Simulation summary

Ni<sub>2</sub>Si (Pnma), vacancy-assisted Hf migration, substitutional on the Ni site, paired with a Ni vacancy, b < a < c setting by DFT (r2SCAN) => Q<sub>B</sub>(Hf, TS) from Bader charge analysis 1.54 e, Hf magnetic moment at the saddle point 0 μ_B, saddle-point relaxation volume 9.6 Å^3, shortest Hf–Ni separation in the transition-state geometry 2.46 angstrom, shortest Hf–Si separation in the transition-state geometry 2.48 angstrom
amorphous Ga-Zn oxide (Ga:Zn = 2:1), Ga atom (bonded to 4 O at 1.83 to 1.87 Å) (the lower in coupling of 2 such), defect-free, quenched sample 3 by DFT (r2SCAN) (remark: such values missed their lab check; a learned potential made the glass) => ⁷¹Ga quadrupole coupling constant (C_Q) -16.1 MHz, asymmetry η<sub>Q</sub> of the quadrupole coupling tensor 0.50
the reaction H2* → 2 H* on Mo(110) precovered with 1.7 PhMe per nm², 1.75 nm² cell by rev-vdW-DF2 (remark: the search may have missed a lower arrangement of the layer) => H–H distance at the transition state (breaking bond) 1.05 angstrom, magnitude of the imaginary vibrational wavenumber at the saddle point, slab kept rigid 747 1/cm, Bader charge on the adsorbate in the transition state (net) -0.35 e, E<sub>ZPE</sub>(TS) − E<sub>ZPE</sub>(IS) -0.07 eV
fluorinated monoclinic HfO2(-111), with 18.3 F per nm², reaction HfBr2* + F* + SiBr4(g) → HfBr3* + SiFBr3(g) at a top Hf atom (originally bonded to 6 F; already out on the surface, 6.3 Å from its lattice site), in a rebuilt form of the surface, 1.31 nm² cell by ωB97M-V//r²SCAN+rVV10 (remark: not checked against measurements; the surface has many rebuilt forms, and lower ones may exist; the surface is metastable, as it has a lower form) => reaction energy of the ligand's uptake -0.27 eV
wurtzite GaN (P6<sub>3</sub>mc), defect pair of a F substitutional on N and a Mn substitutional on Ga, total magnetic moment 4 μB for q = +2 and 5 μB for q = +1 by hybrid DFT (HSE06) (remark: such values missed their lab check) => reorganisation energy λ for q = +2, starting at the q = +1 equilibrium geometry 0.69 eV, S (q = +2, from the q = +1 geometry) 15, effective harmonic phonon energy of the q = +2 potential energy curve in the +2/+1 configuration coordinate diagram 42 meV, reorganisation energy λ for q = +1, starting at the q = +2 equilibrium geometry 0.80 eV, S (q = +1, from the q = +2 geometry) 17, effective harmonic phonon energy of the q = +1 potential energy curve in the +2/+1 configuration coordinate diagram 42 meV
Al(hfac)Cl2 adsorbed on Al/Cu-terminated θ-CuAl2(101), hfac: hexafluoroacetylacetonate by detailed balance with unit sticking on rev-vdW-DF2 (remark: this method missed its lab check on binding energies; the surface itself rearranges) => log10(k<sub>des</sub>/s⁻¹) at 200 °C 1.3, log10(k<sub>des</sub>/s⁻¹) at 300 °C 4.3, log10(k<sub>des</sub>/s⁻¹) at 400 °C 6.4
CZr (Fm-3m), vacancy-assisted Nb migration, on the Zr sublattice, in a pair with one Zr vacancy by optB86b-vdW on r²SCAN geometries (remark: not checked against measurements; a lower path may be missing; may be too low, as another hop didn't converge; activation energies built on it missed their lab check) => barrier to long-range 3D migration 5.25 eV, highest saddle-point energy for solute jumps, relative to the most stable solute–vacancy pair 5.25 eV
Ti2AlN (P63/mmc), Mg on Al's site by optB86b-vdW on r²SCAN geometries (remark: not checked against measurements) => heat of solution of magnesium (references: bulk Mg and bulk Al) 1.16 eV
bare Ta(110) surface, ordered monolayer of the alkyne C8H6 (R-C≡CH → RCC* + ½ H2, R = phenyl), 4.35 molecules per square nanometre, with 2 in the computational cell by rev-vdW-DF2 (remark: not checked against measurements) => ΔE<sub>rxn</sub> per molecule (vs uncoated surface + gas, negative if favourable) -4.23 eV, monolayer formation energy per unit area from the uncoated surface and the gas (negative if favourable) -18.4 eV/nm², WF of the uncoated surface 4.98 eV
interstitial Ir in OH-containing a-SiO<sub>2</sub> at one OH group per six Si, charge +1 e, most stable site in each amorphous cell, cell-averaged by DFT (r2SCAN) (remark: the glass is a bond-switching model) => electrons lost by Ir according to Bader charge analysis 0.96 e, net spin moment 0.7 μ_B
N<sub>5</sub>Ta<sub>4</sub> (I4/m), H<sub>i</sub> migration, tunneling neglected, direction not specified by r²SCAN + harmonic transition-state theory (remark: not checked against measurements) => ratio of the diffusion coefficient of deuterium to that of hydrogen at 100 °C 0.31, ratio of the diffusion coefficient of deuterium to that of hydrogen at 400 °C 0.48, ratio of the diffusion coefficient of deuterium to that of hydrogen at 800 °C 0.58
amorphous In-Zn mixed oxide with a molar In-to-Zn ratio of 1:2, O atom (bonded to 2 In and 2 Zn at 1.99 to 2.14 Å), pristine, quenched model 6 by DFT (r2SCAN) (remark: such values missed their lab check; a learned potential made the glass) => ¹⁷O QCC (C_Q) -2.56 MHz, asymmetry η<sub>Q</sub> of the quadrupole coupling tensor 0.64
amorphous Ga2O3, O atom (bonded to 3 Ga; 3.21 Å from the defect) at an O vacancy (charge +2; the missing O was bonded to 4 Ga; nearest metals Ga at 2.1 Å, Ga at 2.1 Å, Ga at 2.3 Å, Ga at 2.4 Å and Ga at 3.1 Å) by HSE06 on r²SCAN geometries (remark: such values missed their lab check; a learned potential made the glass) => ¹⁷O QCC (C_Q) 6.89 MHz
clean Al(110) surface after addition of 1.1 Cl/nm², recoil ejection of AlCl from the surface, kick along the outward normal to the group fragment of 1 Al and 1 Cl as a whole, which has 7 Al-Al bonds to the surface and whose Al lies 2.15 Å below the highest atom, 0.90 nm² cell at 0 K by DFT (r2SCAN) => ⟨d(Al-Al)⟩ to the surface before the kick 2.83 angstrom, Al-Cl bond distance internal to the group, pre-kick 2.15 angstrom, total QTAIM charge of the group prior to recoil -0.11 e, QTAIM charge of the kicked Al atom prior to the kick 0.72 e, mean partial charge from Bader analysis on the aluminum attached to it before momentum transfer 0.04 e
bilayer of GaSe-type GaInSe2 (Se-In-Ga-Se from the bottom) on SnSe2 in AbC CbbC stacking, sites labeled bottom to top, uppercase for anions and lowercase for cations, strained to the same lattice parameter by rev-vdW-DF2 (remark: not checked against measurements) => ΔV (top vacuum − bottom vacuum) 250.7 mV
Ge(100)-(2×1):H (one H per dimer atom) with 3.1 O per nm² adsorbed, reaction 1/2 O2(g) → O(surface), in-plane supercell area: 1.28 nm2 by rev-vdW-DF2//r²SCAN+rVV10 (remark: r2SCAN+rVV10 missed its lab check on metals; a rebuilt layer, which a real surface needn't reach) => mean energy of reaction for building up this coverage from zero -2.61 eV, coverage-averaged reaction energy, 1.6 nm⁻² → this coverage -2.69 eV
an α-In2Se3-type monolayer of Al2SSe2 (Se-Al-S-Al-Se from the bottom), uniform polarization reversal at fixed lattice by r²SCAN+rVV10 (remark: not checked against measurements) => ferroelectric switching energy barrier 217.88 meV per 5-atom cell
amorphous phase of Ta<sub>3</sub>N<sub>5</sub>, reaction Ta-N + HBr → Ta-Br + H-N of one molecule with one Ta-N bond, at one 2.12 Å bond picked as typical, with the attacked Ta bonded to 6 N, and the leaving N to 4 Ta at angles of 88°, 99° and 171° to the bond, with the molecule beside it, before it reacts by r²SCAN+rVV10 (remark: a learned potential made the glass; other bonds change too) => atoms-in-molecules (AIM) charge on the Ta undergoing attack 2.56 e, Bader charge of the leaving nitrogen -1.53 e, atoms-in-molecules (AIM) net charge of the molecule's bromine -0.12 e, q<sub>Bader</sub>(transferred H) 0.14 e
amorphous In-Zn mixed oxide with a molar In-to-Zn ratio of 2:1, O atom (neighbours In at 2.00 Å (which has 4 O), In at 2.12 Å (6 O), In at 2.16 Å (6 O); 2.0 Å from the defect) at an O vacancy (charge +2; the missing O was bonded to 3 In and 1 Zn; nearest metals In at 2.0 Å, Zn at 2.4 Å, In at 2.5 Å, In at 2.6 Å and Zn at 3.2 Å), 1 eV smearing, energy calibration from the experimental ZnO peak position by r²SCAN with half a core hole (remark: not checked against measurements; a learned potential made the glass) => peak absorption cross section at the oxygen K edge (1st peak out of 4) 1.09 Mb, O K-edge XAS intensity at the top of peak 2 of 4 (as a cross section) 0.74 Mb, absolute height of the 3rd of 4 oxygen K-edge absorption peaks 0.73 Mb, σ<sub>peak</sub> (O K-edge, peak 4 of 4) 0.45 Mb
atomic H on CH<sub>2</sub>CHCH<sub>2</sub>-precovered (1.7 nm⁻²) Ni/Si-terminated NiSi(111), periodic surface cell of 1.16 square nanometres by rev-vdW-DF2 => adsorbate net charge from Bader charge analysis -0.64 e, change in work function due to adsorption 0.01 eV, highest harmonic wavenumber of the adsorbate 2006 1/cm
amorphous Ga-Zn mixed oxide with a molar Ga-to-Zn ratio of 5:1, O atom (bonded to 3 Ga at 1.86 to 1.94 Å), pristine, quenched model 5 by DFT (r2SCAN) (remark: such values missed their lab check; a learned potential made the glass) => ¹⁷O QCC (C_Q) 5.23 MHz, asymmetry η<sub>Q</sub> of the quadrupole coupling tensor 0.82
Ni segregant at the N-terminated Ru(0001)/TiN(111) coincidence interface, most open Ru site substituted (one solute per 1.01 nm²), 16:13 commensurate cells, misorientation 13.9°, TiN strains 0.3% and 0.3% by DFT (r2SCAN) (remark: not checked against measurements; an idealized interface, with no sites tried inside the TiN) => segregation energy relative to a substitutional site in bulk Ru (negative = favorable segregation) -0.10 eV
C (Fd-3m), Se on C's site, charge -1, spin 1/2, about Cs symmetry, nucleus: C with 3 C at 1.51 to 1.52 Å and 1 Se at 1.87 Å, 1.87 Å from the atom with the most spin, the lower in isotropic coupling's size of 2 such by PBEsol on HSE06 geometries (remark: this charge is never the stable one; probably depends on the cell's size) => ¹³C isotropic hyperfine parameter a<sub>iso</sub> 109 MHz, ¹³C anisotropic hyperfine parameter b (A∥ = a + 2b) 5.57 MHz, spin density integrated over the atom's Voronoi cell 0.063 electrons
gaseous CoCl2(C2H4), name: dichloro(ethylene)cobalt by G0W0@ωB97X-D3(BJ)//ωB97X-D3(BJ) (remark: not checked against measurements) => BE of occupied level 7 (levels counted from the highest, degeneracies grouped) 11.6 eV, BE of occupied level 8 (levels counted from the highest, degeneracies grouped) 11.9 eV, BE of occupied level 9 (levels counted from the highest, degeneracies grouped) 11.9 eV, BE of occupied level 10 (levels counted from the highest, degeneracies grouped) 12.0 eV, BE of occupied level 11 (levels counted from the highest, degeneracies grouped) 12.2 eV, BE of occupied level 12 (levels counted from the highest, degeneracies grouped) 12.4 eV
SiO<sub>2</sub>(101) (α-cristobalite, OSiMe3: 2.4 nm⁻², OH: 2.4 nm⁻²), C atom (in a molecule with no bond to the surface; bonded to 2 H, C and Si) of intact adsorbed (3-aminopropyl)triethoxysilane, adsorption density 0.61 nm⁻² by r²SCAN ΔSCF on r²SCAN+rVV10 geometries (remark: its lab check passed, but had no case like this; one of several forms of this termination) => binding energy E<sub>b</sub> of the carbon 1s level with respect to the vacuum level of the surface without adsorbates (calibrated to one measured line) 289.01 eV
amorphous Ga-Zn mixed oxide with a molar Ga-to-Zn ratio of 1:1, O atom (bonded to 1 Ga and 2 Zn at 1.82 to 1.95 Å) (the highest in coupling of 3 such), pristine, quenched model 5 by HSE06 on r²SCAN geometries (remark: such values missed their lab check; a learned potential made the glass) => ¹⁷O QCC (C_Q) 5.20 MHz
In-Ga-Zn oxide (amorphous, 1:4:1 metal atomic ratio), O atom (bonded to 3 Ga; 3.41 Å from the defect) at an O vacancy holding one H (charge -1; as H on metal; the missing O was bonded to 3 Ga; nearest metals Ga at 1.7 Å, Ga at 1.7 Å, Ga at 1.7 Å, Ga at 3.5 Å and Ga at 3.7 Å) by DFT (r2SCAN) (remark: not checked against measurements; a learned potential made the glass; metals trap two of the electrons, and in HSE06 such forms are almost never as stable as charge +1; without the cell's charged background, about 0.2 eV higher per unit of positive charge; with the core hole its sign may differ) => initial-state O 1s core-level shift (CLS) from the mean O binding energy in the defect-free film -0.53 eV, O 1s binding energy shift without final-state effects, relative to the same atom in the absence of the defect -0.13 eV
lattice diffusion of Cl in fcc Ir by RPBE (remark: the same calculation in r2SCAN missed its lab check) => diffusion activation energy Q, including any defect formation 2.98 eV
bare Rh(111), C atom (in C2H4; bonded to 2 H and C, and to Rh of the surface; one of 2 alike) of the adsorbed product of the step Et* → CH2=CH2* + H* (earlier: Et is adsorbed alone), coverage 1.01 per nm² by r²SCAN ΔSCF on r²SCAN+rVV10 geometries (remark: not checked against measurements; the product may have lower forms) => work-function-corrected C 1s BE shift (adsorbate-free surface Φ added) relative to C bonded to 3 H and C in gas-phase C<sub>2</sub>H<sub>6</sub> -1.85 eV, C 1s BE shift due to initial-state effects (reference: C attached to 3 H and one other C in an isolated C<sub>2</sub>H<sub>6</sub> molecule, after addition of the work function of the surface without adsorbate) 1.87 eV, final-state term of the C 1s CLS (ref. C bound to 3 H and C in C<sub>2</sub>H<sub>6</sub> gas, adsorbate-free surface WF added) -3.72 eV
In-Ga-Zn oxide (amorphous, 1:3:2 metal atomic ratio), O atom (bonded to 1 In, 1 Ga and 2 Zn; 3.50 Å from the defect) at an O vacancy with one H 3.9 Å away (charge -1; as H on metal; the missing O was bonded to 1 Ga and 3 Zn; the metals nearest to the vacant site are Ga at 1.6 Å, Zn at 1.6 Å, Ga at 2.0 Å, Ga at 3.2 Å and Ga at 3.3 Å) by LAK on r²SCAN geometries (remark: such values missed their lab check; a learned potential made the glass; it may ionize in a larger cell; metals trap two of the electrons, and in HSE06 such forms are almost never as stable as charge +1) => ¹⁷O QCC (C_Q) -1.26 MHz
bare GaAs(110), N atom (bonded to 2 C and Hf, and to Ga of the surface) of intact adsorbed HfCp(NMe2)3, coverage 0.74 per nm² by r²SCAN ΔSCF on r²SCAN+rVV10 geometries (remark: its lab check passed, but had no case like this) => binding energy E<sub>b</sub> of the nitrogen 1s level with respect to the vacuum level of the surface without adsorbates (calibrated to one measured line) 403.47 eV
As-vacancy defect close to the HfO<sub>2</sub>-on-InAs(001) interface (InAs termination: In), 8.1 Å deep in InAs, measured from interface 1 (upper cation-terminated (001) face of InAs against HfO<sub>2</sub>), 4 In neighbours by hybrid DFT (HSE06) (remark: one site in one model; this method missed its lab check) => ε(+3/+1) − E<sub>VBM</sub>, InAs 0.07 eV, CTL (+3/+1) depth below the InAs CBM 0.17 eV, ε(+3/+1) − E<sub>VBM</sub>, a-HfO<sub>2</sub> 2.63 eV, trap depth below the conduction band of amorphous HfO<sub>2</sub>, +3/+1 transition 2.92 eV